Formula; System; Theory; Remark; Initial-state Zn 1s binding-energy shift (relative to its element's mean in the defect-free film) [eV]; Initial-state Zn 1s binding-energy shift (relative to the same atom without the defect) [eV]
glassy InGaZnO4; "Zn atom (bonded to 4 O and 1 H; to 5 O without the defect; 1.75 Å from the defect) at an O vacancy holding one H (charge -1; as H on metal; the missing O was bonded to 1 In, 1 Ga and 1 Zn; nearest metals In at 1.5 Å, Ga at 1.6 Å, Ga at 2.6 Å, Ga at 3.5 Å and Ga at 3.6 Å)"; r2SCAN; "not checked against measurements; a learned potential made the glass; the structure isn't a minimum in HSE06; metals trap two of the electrons, and in HSE06 such forms are almost never as stable as charge +1; without the cell's charged background, about 0.2 eV higher per unit of positive charge; with the core hole its sign may differ"; 0.39; 0.27